Calculated properties

Within r²SCAN+D3(BJ), 1T-Sc2CCl2 (space group P-3m1) is found to have a formation enthalpy of -1.88 eV per atom.

Within HSE, PtCu6Al7 (space group P2/m) is found to have a formation enthalpy of -0.32 eV per atom.

hexagonal Ni5Zn (space group P6/mmm) was studied in PET-OMat-S (machine-learned potential), where its formation enthalpy equals 0.15 eV per atom.

tetragonal Fe2LaBaO6 (space group P4/mmm) was studied in MS-B86bl (remark: doubtful: it includes the strain energy of another functional's geometry), where its formation enthalpy equals -2.12 eV per atom.

orthorhombic Cu2Ge2SSe3 (space group Cmmm) was studied in r²SCAN-L (remark: doubtful: it includes the strain energy of another functional's geometry), where its formation enthalpy equals -0.09 eV per atom.

tetragonal CuFeAg2P2O8 (space group P-4) was studied in optPBE-vdW (remark: doubtful: it includes the strain energy of another functional's geometry), where its formation enthalpy equals -1.49 eV per atom.

LiCuAlGaSe4 (space group Ama2) was studied in PBEsol+D3(BJ) (remark: doubtful: it includes the strain energy of another functional's geometry), where its formation enthalpy equals -0.68 eV per atom.

orthorhombic AgPdCa (space group Imma) was studied in HSE (remark: doubtful: it includes the strain energy of another functional's geometry), where its formation enthalpy equals -0.54 eV per atom.

monoclinic PtTaTe4 (space group P2/m) was studied in rev-vdW-DF2, where its formation enthalpy equals -0.21 eV per atom.

Within rVV10, monoclinic Mo2HfSe4Te2 (space group Cm) is found to have a formation enthalpy of -0.55 eV per atom.

Within GGA-PBEsol, tetragonal CuTiSc (space group P4/nmm) is found to have a formation enthalpy of -0.10 eV per atom.

tetragonal Zr2Si (space group P4/nmm) was studied in r²SCAN, where its formation enthalpy equals -0.71 eV per atom. Measurements on Zr2Si (I4/mcm) find a formation enthalpy of -209.2 kJ/mol.